{"formula": "NiAl", "sg": "Pm-3m", "case": "In migration by the vacancy mechanism, starting from In on Ni's site and a vacancy of Ni, whose lowest pair has In moved to Al's site", "xc": "r2SCAN", "remark": "not checked against measurements; an upper bound; activation energies built on it missed their lab check", "activation energy for migration in three dimensions [eV]": 2.76, "E_saddle,max (solute hops) − E_min (solute–vacancy pair) [eV]": 1.33}
{"formula": "HfC", "sg": "Fm-3m", "case": "Sb migration by the interstitial mechanism", "xc": "r2SCAN", "remark": "not checked against measurements", "activation energy for migration in three dimensions [eV]": 4.60, "highest saddle-point energy along the Sb diffusion path relative to bulk Sb [eV]": 14.31, "ΔE (true interstitial − most stable form, on a host atom's site) [eV]": 3.00, "diffusion barrier between interstitial sites, excluding paths that rest on a host atom's site [eV]": 1.60}
{"formula": "Al1 Os1", "sg": "No. 221", "case": "titanium diffusing by the vacancy mechanism, substitutional on the Al site, paired with V_Al", "xc": "PBEsol on r2SCAN geometries", "remark": "not checked against measurements; activation energies built on it missed their lab check", "activation energy for migration in three dimensions [eV]": 4.37, "E_saddle,max (solute hops) − E_min (solute–vacancy pair) [eV]": 4.37}
{"formula": "boundary diffusion of interstitial B along the [001]-axis Σ5 (210) symmetric tilt grain boundary in CsCl-type RuAl", "xc": "r2SCAN", "remark": "not checked against measurements", "migration activation energy Ea,m parallel to [001] [eV]": 0.78, "migration activation energy Ea,m parallel to [1-20] [eV]": 2.62, "lowest-direction migration energy relative to bulk [eV]": -0.60, "migration barrier in the easiest direction minus the bulk's, plus the segregation energy [eV]": -1.80}
{"formula": "WC (tungsten monocarbide)", "sg": "No. 187", "case": "diffusion of interstitial gallium", "xc": "RPBE on r2SCAN geometries", "remark": "not checked against measurements", "migration energy in the (001) plane [eV]": 1.91, "upper bound on the 3D migration barrier [eV]": 5.21, "highest saddle-point energy along the Ga diffusion path relative to bulk Ga [eV]": 10.07}
{"formula": "diffusion of the pair of substitutional Ti and a vacancy on Si sites in bulk MnP-type NiSi", "xc": "r2SCAN", "remark": "not checked against measurements", "energy barrier for migration [eV]": 1.16}
{"formula": "TaSi2", "sg": "P6222", "case": "In migration by the interstitial mechanism", "xc": "optB86b-vdW on r2SCAN geometries", "remark": "not checked against measurements", "energy barrier for migration parallel to [001] [eV]": 1.93, "activation energy for migration in three dimensions [eV]": 2.21, "highest saddle-point energy along the In diffusion path relative to bulk In [eV]": 7.55}
{"formula": "diffusion of the pair of substitutional S and a vacancy on Co sites in bulk fluorite CoSi2", "xc": "r2SCAN", "remark": "not checked against measurements; a path might leave an antisite behind", "energy barrier for migration [eV]": 2.41}
{"formula": "Al3 Ru2", "sg": "No. 139", "case": "yttrium diffusing by the vacancy mechanism, substitutional on the Ru site, paired with V_Ru", "xc": "RPBE on r2SCAN geometries", "remark": "not checked against measurements; an upper bound; activation energies built on it missed their lab check", "migration energy in the (001) plane [eV]": 3.23, "upper bound on the 3D migration barrier [eV]": 6.55, "E_saddle,max (solute hops) − E_min (solute–vacancy pair) [eV]": 3.20}
{"formula": "Os (osmium)", "sg": "No. 194", "case": "rhenium diffusing by the vacancy mechanism, substitutional on the Os site, paired with V_Os", "xc": "PBEsol on r2SCAN geometries", "remark": "not checked against measurements", "migration energy in the (001) plane [eV]": 3.27, "upper bound on the 3D migration barrier [eV]": 3.42, "E_saddle,max (solute hops) − E_min (solute–vacancy pair) [eV]": 3.15, "Eb(solute–vacancy), with Eb > 0 for attraction [eV]": -0.02}
{"formula": "diffusion of the pair of substitutional Ti and a vacancy on Al sites along the Σ5 (210)[001] symmetric tilt grain boundary in L12 Al3Sc", "xc": "RPBE", "remark": "not checked against measurements; not relaxed in its magnetic state", "migration activation energy Ea,m parallel to [001] [eV]": 0.83, "migration activation energy Ea,m parallel to [1-20] [eV]": 1.23, "lowest-direction migration energy relative to bulk [eV]": -0.19, "migration barrier in the easiest direction minus the bulk's, plus the segregation energy [eV]": -1.27}
{"formula": "diffusion of the pair of substitutional Si and a vacancy on Al sites along the coincidence interface of Al3Sc(111) with Ti-terminated TiN(111)", "case": "1:4 coincidence cell, rotation angle 0°, TiN strained by -3.4% and -3.4%", "xc": "r2SCAN", "remark": "this method missed its lab check; an idealized interface", "migration activation energy Ea,m parallel to [10-1] [eV]": 1.45, "migration activation energy Ea,m parallel to [-12-1] [eV]": 1.45, "lowest-direction migration energy relative to bulk [eV]": 0.29, "migration barrier in the easiest direction minus the bulk's, plus the segregation energy [eV]": -0.01}
{"formula": "diffusion of the pair of substitutional C and a vacancy on Si sites along the Σ11 (113)[1-10] symmetric tilt grain boundary in fluorite NiSi2", "xc": "RPBE", "remark": "not checked against measurements; the defect's lowest form includes an antisite, and might come apart", "migration activation energy Ea,m parallel to [1-10] [eV]": 2.00, "migration activation energy Ea,m parallel to [33-2] [eV]": 3.07, "lowest-direction migration energy relative to bulk [eV]": 0.67, "migration barrier in the easiest direction minus the bulk's, plus the segregation energy [eV]": -1.16}
{"formula": "HfB2 (hafnium diboride)", "sg": "No. 191", "case": "manganese diffusing by the vacancy mechanism, substitutional on the Hf site, paired with V_Hf", "xc": "optB86b-vdW on r2SCAN geometries", "remark": "not checked against measurements; activation energies built on it missed their lab check", "migration energy in the (001) plane [eV]": 5.19, "upper bound on the 3D migration barrier [eV]": 8.63, "E_saddle,max (solute hops) − E_min (solute–vacancy pair) [eV]": 2.51}
{"formula": "diffusion of the pair of substitutional Cl and a vacancy on Si sites along the (211) twin boundary in C11b WSi2", "xc": "r2SCAN", "remark": "not checked against measurements", "migration activation energy Ea,m parallel to [1-20] [eV]": 2.63, "migration activation energy Ea,m parallel to [21-5] [eV]": 2.63, "lowest-direction migration energy relative to bulk [eV]": 1.07}
{"formula": "diffusion of the pair of substitutional Cu and a vacancy on Rh sites along the Σ5 (310)[001] symmetric tilt grain boundary in CsCl-type RhAl", "xc": "r2SCAN", "remark": "not checked against measurements", "migration activation energy Ea,m parallel to [001] [eV]": 2.13, "migration activation energy Ea,m parallel to [1-30] [eV]": 4.63, "lowest-direction migration energy relative to bulk [eV]": -1.41, "migration barrier in the easiest direction minus the bulk's, plus the segregation energy [eV]": -2.77}
{"formula": "W (wolfram)", "sg": "No. 223", "case": "hafnium diffusing by the vacancy mechanism, substitutional on the W site, paired with V_W", "xc": "RPBE on r2SCAN geometries", "remark": "not checked against measurements", "energy barrier for migration parallel to [100] [eV]": 3.53, "upper bound on the 3D migration barrier [eV]": 3.75, "E_saddle,max (solute hops) − E_min (solute–vacancy pair) [eV]": 0.37, "Eb(solute–vacancy), with Eb > 0 for attraction [eV]": 0.58}
{"formula": "diffusion of the interstitial N along the coincidence interface of Al3Sc(111) with N-terminated wurtzite AlN(000-1)", "case": "4:13 coincidence cell, rotation angle 13.9°, AlN strained by 3.2% and 3.2%", "xc": "RPBE", "remark": "the same calculation in r2SCAN missed its lab check; an idealized interface", "migration activation energy Ea,m parallel to [10-1] [eV]": 1.24, "migration activation energy Ea,m parallel to [-12-1] [eV]": 1.24, "lowest-direction migration energy relative to bulk [eV]": 0.34, "migration barrier in the easiest direction minus the bulk's, plus the segregation energy [eV]": -1.07}
{"formula": "diffusion of the pair of substitutional S and a vacancy on Si sites along the (114)[1-10] symmetric tilt grain boundary in C11b MoSi2", "xc": "PBEsol", "remark": "not checked against measurements", "migration activation energy Ea,m parallel to [1-10] [eV]": 2.13, "migration activation energy Ea,m parallel to [22-1] [eV]": 3.60, "lowest-direction migration energy relative to bulk [eV]": 1.01, "migration barrier in the easiest direction minus the bulk's, plus the segregation energy [eV]": -1.57}
{"formula": "Au (gold)", "sg": "No. 225", "case": "cobalt diffusing by the vacancy mechanism, substitutional on the Au site, paired with V_Au", "xc": "r2SCAN", "remark": "not checked against measurements", "activation energy for migration in three dimensions [eV]": 0.59, "E_saddle,max (solute hops) − E_min (solute–vacancy pair) [eV]": 0.59, "Eb(solute–vacancy), with Eb > 0 for attraction [eV]": 0.01}
{"formula": "diffusion of the interstitial F along the Σ3 (112)[1-10] symmetric tilt grain boundary in CsCl-type IrAl", "xc": "PBEsol", "remark": "not checked against measurements", "migration activation energy Ea,m parallel to [1-10] [eV]": 1.56, "migration activation energy Ea,m parallel to [11-1] [eV]": 1.93, "lowest-direction migration energy relative to bulk [eV]": 1.17, "migration barrier in the easiest direction minus the bulk's, plus the segregation energy [eV]": -0.87}
{"formula": "TaN (tantalum(III) nitride)", "sg": "No. 189", "case": "diffusion of interstitial tin", "xc": "RPBE on r2SCAN geometries", "remark": "not checked against measurements", "energy barrier for migration parallel to [001] [eV]": 3.28, "upper bound on the 3D migration barrier [eV]": 3.87}
{"formula": "HfN", "sg": "Fm-3m", "case": "Cd migration by the vacancy mechanism, on Hf's site, paired with a vacancy of Hf", "xc": "r2SCAN", "remark": "not checked against measurements; activation energies built on it missed their lab check", "activation energy for migration in three dimensions [eV]": 4.34, "E_saddle,max (solute hops) − E_min (solute–vacancy pair) [eV]": 1.27}
{"formula": "Ta2AlC", "sg": "P63/mmc", "case": "Ni migration by the vacancy mechanism, on Al's site, paired with a vacancy of Al", "xc": "HSE06 on r2SCAN geometries", "remark": "not checked against measurements; a lower path may be missing; a hybrid on so coarse a k-mesh is unreliable in a metal; activation energies built on it missed their lab check", "migration energy in the (001) plane [eV]": 0.67}